Relaxed structures from a DFT study of the aqueous cleavage of the Ga-O bond of GaF2(H2O)-OGa(OH)2(H2O) (a cluster model of Ga2O3) by HF with H3O⁺; 3 further explicit waters, its parts already together

They can include metastable forms and fragments. Learned potentials proposed many of the starting structures.

An intermediate (3 F, 2 Ga, 16 H and 9 O atoms, charge +1, singlet), relaxed in B3LYP-D4 in a continuum of water:
30
pbc="F F F"
O -1.09 2.079 -0.303
Ga 0.197 1.127 0.7
O 1.645 0.172 1.759
O 1.572 1.206 -0.801
O -0.584 -0.578 0.2
Ga -0.809 -1.39 -1.584
O -1.919 0.292 -1.974
F 0.728 -0.559 -2.376
F -1.378 -2.155 -3.181
F 0.222 -2.875 -0.997
O 2.221 -2.113 0.621
O -0.919 1.095 2.452
O 1.017 2.843 1.511
O -2.565 -2.253 -0.77
H -0.725 2.874 -0.719
H 3.034 -2.071 0.093
H 1.331 0.514 -1.497
H 2.488 1.027 -0.532
H -1.846 0.595 -2.893
H -1.627 1.073 -1.379
H -0.387 -1.272 0.845
H 1.513 -2.403 -0.008
H 1.401 -0.014 2.68
H 1.89 -0.717 1.334
H -1.153 1.971 2.803
H -1.755 0.606 2.365
H 0.86 3.65 0.991
H 1.974 2.812 1.685
H -2.523 -2.45 0.18
H -2.813 -3.086 -1.205

An intermediate (3 F, 2 Ga, 16 H and 9 O atoms, charge +1, singlet), relaxed in B3LYP-D4 in a continuum of water:
30
pbc="F F F"
O -1.087 2.033 -0.55
Ga -1.625 0.275 -0.778
O -1.833 -0.658 -2.334
O -3.663 0.687 -0.786
O 0.367 -0.265 -0.443
Ga 1.528 0.363 1.565
O -1.964 -0.696 0.888
F 2.746 1.132 0.379
F 0.106 -0.629 2.311
F 2.368 0.785 3.147
O 1.997 0.839 -2.138
O 0.42 2.027 1.504
O 2.499 -1.416 1.35
O 0.89 -2.875 -0.252
H -1.823 2.662 -0.54
H -0.994 -1.035 -2.636
H -3.95 1.442 -0.244
H -4.045 0.828 -1.669
H -2.772 -0.469 1.379
H -1.184 -0.69 1.533
H 0.934 0.122 -1.191
H 2.477 1.143 -1.335
H 0.476 -1.255 -0.5
H 1.63 1.641 -2.541
H -0.137 2.131 2.293
H -0.208 2.105 0.692
H 3.37 -1.313 0.93
H 2.007 -2.088 0.807
H 0.217 -3.443 0.156
H 1.25 -3.382 -0.997

The products' complex (3 F, 2 Ga, 16 H and 9 O atoms, charge +1, singlet), relaxed in B3LYP-D4 in a continuum of water:
30
pbc="F F F"
O 0.321 4.049 -0.606
Ga 0.488 2.226 -0.59
O 2.509 2.435 -0.012
O -0.285 -3.104 1.167
O 0.285 1.336 1.138
Ga -1.067 -1.85 -0.301
O 0.81 -1.275 -0.66
F -0.974 -3.291 -1.462
F -1.328 -0.635 1.135
F -1.792 -0.636 -1.556
O -2.976 -2.541 0.207
O 1.08 1.024 -1.877
O 2.225 -0.472 1.556
O -1.482 1.852 -1.044
H -0.576 4.321 -0.851
H 2.727 3.276 0.423
H -0.65 -2.96 2.057
H -0.398 -4.051 0.978
H 1.099 0.821 1.392
H 1.349 -1.116 0.153
H -0.438 0.636 1.143
H -2.133 2.145 -0.385
H -3.562 -1.858 0.577
H -3.462 -2.938 -0.536
H 0.9 -0.421 -1.2
H 0.516 1.036 -2.665
H 2.186 -0.988 2.377
H 3.162 -0.254 1.428
H 3.127 2.351 -0.758
H -1.662 0.882 -1.229

The reactants' complex (3 F, 2 Ga, 16 H and 9 O atoms, charge +1, singlet), relaxed in B3LYP-D4 in a continuum of water:
30
pbc="F F F"
O -0.034 2.151 0.205
Ga 1.091 0.68 0.632
O 2.594 -0.673 1.134
O 1.942 0.733 -1.226
O 0.043 -0.797 -0.068
Ga -1.313 -0.8 -1.474
O -1.808 1.147 -1.263
F 0.077 -0.32 -2.701
F -2.62 -1.065 -2.764
F -1.998 -0.304 2.229
O -0.877 -2.832 -1.739
O 0.339 0.345 2.455
O 2.485 1.993 1.388
O -2.632 -1.258 0.017
H -0.43 2.533 1.003
H -0.545 -3.307 -0.958
H 2.169 1.625 -1.537
H 1.291 0.352 -1.888
H -1.115 1.643 -0.663
H -1.825 1.613 -2.115
H -0.083 -1.5 0.585
H -1.641 -3.342 -2.058
H 2.886 -1.233 0.395
H 2.34 -1.281 1.849
H 0.415 1.092 3.069
H -0.682 0.082 2.389
H 2.461 2.878 0.985
H 3.413 1.702 1.37
H -3.548 -1.009 -0.181
H -2.393 -0.848 0.931
